Computed values

With DFT-r2SCAN, we obtain for LaSc6Zr2 (P-6m2) a mean Bader charge (La) of -0.09 e, a mean Bader charge (Sc) of 0.48 e and a mean Bader charge (Zr) of -1.21 e.
With DFT-r2SCAN, we obtain for CoSc2Si3 (Cm, No. 8) an absorption of a small sphere in water (400 to 700 nm) of 14 μm²/μm³ and an absorption of a small sphere in water (700 to 1350 nm) of 4.6 μm²/μm³.
Calculations on C3La2Mn2 (C2/m, No. 12) with DFT-r2SCAN yield a largest spin moment within a sphere of 1.69 μB.
Calculations on Br2CdFRb (P21/m, No. 11) with DFT-HSE06 yield a theoretical least direct gap of 4.37 eV and a theoretical band gap with spin-orbit coupling of 4.17 eV.
Calculations on BNi8P2 (C2/m, No. 12) with DFT-r2SCAN yield a resistivity times mean free path along worst axis of 18.0 ×10⁻¹⁶ Ω m².
Calculations on Eu2MgNpO6 (C2/m) with r²SCAN+U yield an electrons per atom (filled shells, Eu 5d) of 1.0, a band centre from the Fermi level (filled shells, Eu 5d) of -4.12 eV, an electrons per atom (filled shells, Eu 4f) of 6.5, a band centre from the Fermi level (filled shells, Eu 4f) of -0.68 eV, an electrons per atom (filled shells, Np 6d) of 1.6 and a band centre from the Fermi level (filled shells, Np 6d) of -4.78 eV.
Calculations on As2BK3 (C2/c, No. 15) with r²SCAN+rVV10 yield a mean electron effective mass of 0.70 m_e.
Calculations on GaMoO6V (P42nm, No. 102) with r²SCAN+U yield a mean Bader charge (Ga) of 2.04 e, a mean Bader charge (V) of 2.26 e, a mean Bader charge (Mo) of 2.72 e and a mean Bader charge (O) of -1.17 e.
Calculations on C10H12N2O (P-1, No. 2) with r²SCAN+rVV10 yield a volume of 8.8 Å³/atom.
With DFT-r2SCAN, we obtain for Pd5CuGe (C2/c) a colour CIELAB (L*) of 83, a colour CIELAB (a*) of 0.00, a colour CIELAB (b*) of 4 and a colour CIELAB (C*) of 4.
With DFT-r2SCAN, we obtain for CaRh2B2N (I4/mmm) a field gradient Vzz (B) of -1.25 ×10²¹ V/m², a field gradient's asymmetry (B) of 0.00, a quadrupole coupling size (B) of 1.23 MHz, a highest NQR line (B) of 0.613 MHz, a field gradient Vzz (N) of 0.09 ×10²¹ V/m² and a field gradient's asymmetry (N) of 0.00.
Calculations on Ru2Ta3 (P4/mmm, No. 123) with DFT-r2SCAN yield a mean Bader charge (Ta) of 0.81 e and a mean Bader charge (Ru) of -1.21 e.